Computed values

According to r2SCAN, AsAuBa in P63/mmc has a B0 of 58 GPa.

At the r2SCAN level, Ag9Au17Sb in Imm2 shows a B0 of 130 GPa.